Q: What does r2SCAN+rVV10 give for the reaction B-O + H2O → B-OH + H-O of one molecule with one B-O bond in Si₃₀B₈O₇₂ glass (a borosilicate with cation ratio B:Si = 4:15) (at one 1.36 Å bond picked for a low transition state, with the attacked B bonded to 3 O, and the leaving O to 1 B and 1 Si at an angle of 141° to the bond, before the molecule comes) (remark: the glass is a bond-switching model)?
A: The Bader charge of the attacked B is 2.43 e and the Bader charge of the leaving O is -1.63 e.

Task: estimate the r2SCAN+rVV10 result for the reaction B-N + HF → B-F + H-N of one molecule with one B-N bond in SiBCN (amorphous, 8 at% H, model formula Si₂₈B₂₄N₅₄C₈H₁₀) (at one 1.44 Å bond picked for a low transition state, with the attacked B bonded to 3 N, and the leaving N to 1 H, 1 B and 1 Si at angles of 116° and 118° to the bond, with the molecule beside it, before it reacts) (remark: the glass is a bond-switching model).
Answer: Bader charge of the attacked B 2.27 e, Bader charge of the leaving N -1.93 e, Bader charge of the molecule's F -0.80 e and Bader charge of the transferred H 0.72 e

Q: What does r2SCAN+rVV10 give for the reaction B-N + HF → B-F + H-N of one molecule with one B-N bond in amorphous sp²-bonded BN (at one 1.46 Å bond picked for a low transition state, with the attacked B bonded to 3 N, and the leaving N to 3 B at angles of 95° and 139° to the bond, in the product) (remark: the glass is a bond-switching model; other bonds change too)?
A: The Bader charge of the attacked B is 2.36 e, the Bader charge of the leaving N is -1.94 e, the Bader charge of the molecule's F is -0.87 e and the Bader charge of the transferred H is 0.44 e.

Q: What does r2SCAN+rVV10 give for the reaction B-O + HF → B-F + H-O of one molecule with one B-O bond in Si₂₈B₆P₄O₇₅ model of BPSG with three B and two P for every 14 Si (at one 1.35 Å bond picked for a low transition state, with the attacked B bonded to 3 O, and the leaving O to 1 B and 1 Si at an angle of 155° to the bond, in the product) (remark: the glass is a bond-switching model; other bonds change too; the molecule splits at another bond first)?
A: The Bader charge of the attacked B is 2.44 e, the Bader charge of the leaving O is -1.52 e, the Bader charge of the molecule's F is -0.84 e and the Bader charge of the transferred H is 0.70 e.